Task: estimate the GGA-PBE result for BaMnFe₂O₆ in C2/m.
Answer: formation energy per atom -1.7 eV/atom

Q: What does r2SCAN+D4 give for ThTeI₂ in C2/m?
A: The calculated Eg is 1.3 eV.